With r2SCAN with HSE06 band edges, we obtain for substitutional gold on the gallium site in GaP (gallium(III) phosphide) (with the pure elements as reservoirs) (remark: not checked against measurements) a defect formation energy E^f for a mid-gap Fermi level of 2.10 eV and a lowest-formation-energy charge state at midgap of -1 e.

Calculations on substitutional yttrium on the aluminum site in Ga3AlP4 (space group P-43m) (an ordered alloy, with the pure elements as reservoirs) with rev-vdW-DF2 with HSE06 band edges (remark: not checked against measurements) yield a defect formation energy E^f for a mid-gap Fermi level of 0.55 eV and a lowest-formation-energy charge state at midgap of 0.00 e.

Calculations on an interstitial arsenic atom in orthorhombic antimony(III) selenide (space group Pnma) (with the pure elements as reservoirs) with r2SCAN+rVV10 with HSE06 band edges (remark: a lower state may be missing; not checked against measurements) yield a defect formation energy E^f for a mid-gap Fermi level of 1.27 eV and a lowest-formation-energy charge state at midgap of 3 e.

Calculations on substitutional beryllium on the molybdenum site in 3R-molybdenum(IV) sulfide (space group R3m) (with the pure elements as reservoirs) with rev-vdW-DF2 with HSE06 band edges (remark: a lower state may be missing; not checked against measurements) yield a defect formation energy E^f for a mid-gap Fermi level of 4.31 eV and a lowest-formation-energy charge state at midgap of -1 e.

With rev-vdW-DF2 with HSE06 band edges, we obtain for an interstitial silicon atom in luzonite-type Ga3AlAs4 (an ordered alloy, with the pure elements as reservoirs) (remark: a lower state may be missing; not checked against measurements) a defect formation energy E^f for a mid-gap Fermi level of 3.65 eV and a lowest-formation-energy charge state at midgap of 2 e.

With rev-vdW-DF2 with HSE06 band edges, we obtain for substitutional cerium on the tin site in α-stannous oxide (space group P4/nmm) (with the pure elements as reservoirs) (remark: an unsure finite-size correction; not checked against measurements) a defect formation energy E^f for a mid-gap Fermi level of -2.80 eV and a lowest-formation-energy charge state at midgap of 1 e.

With rev-vdW-DF2 with HSE06 band edges, we obtain for an interstitial phosphorus atom in Si2CN4 (silicon carbodiimide nitride) (space group Aea2) (with the pure elements as reservoirs) (remark: a lower state may be missing; not checked against measurements) a defect formation energy E^f for a mid-gap Fermi level of 2.87 eV and a lowest-formation-energy charge state at midgap of -1 e.

With HSE06 hybrid DFT, we obtain for substitutional hydrogen on the sulfur site in Ge4Se3S (space group P-1) (an ordered alloy, with the pure elements as reservoirs) (remark: not checked against measurements) a defect formation energy E^f for a mid-gap Fermi level of 2.26 eV, a lowest-formation-energy charge state at midgap of 1 e, a formation energy E_f of the defect with charge +1 for a Fermi level at the top of the valence band of 1.53 eV and a formation energy E_f of the defect with charge -1 for a Fermi level at the top of the valence band of 3.17 eV.